Simulation summary

Task: estimate the r²SCAN+rVV10 result for the etch step HCl(g) → Cl (on 1 Al) + H (on 1 O), with the surface's O-Al and O-Al parted (HCl splitting its H-Cl bond, starting over Al and O) on amorphous Al2O3 with 7.2 × 10¹⁴ F atoms/cm² (computational cell spanning 1.11 nm² in the surface plane) (remark: one patch of a glass that a learned potential made; the surface is metastable, as it has a lower form; charges from the smooth valence density).
Answer: atoms-in-molecules charge on the reacting oxygen atom in the transition structure -1.57 e, atoms-in-molecules charge on the reacting aluminum atom in the transition structure 2.52 e, atoms-in-molecules charge on the reacting chlorine atom in the transition structure -0.55 e and atoms-in-molecules charge on the reacting hydrogen atom in the transition structure 0.48 e

Q: What does rev-vdW-DF2 give for an ordered monolayer of the phosphonic acid C6H6F9O3P (R-PO(OH)2 → RPO3H* + ½ H2, R = 1H,1H,2H,2H-perfluorohexyl) on bare Pt(111) surface (1-molecule cell, 3 molecules/nm²) (remark: this kind of calculation missed its lab check; such tilts were far too large)?
A: The cant angle of the chains from the surface normal is 52 degrees.